Kr (#194), at p = 8 GPa | r²SCAN+D4 | enthalpy relative to the fcc structure -0.010 meV/atom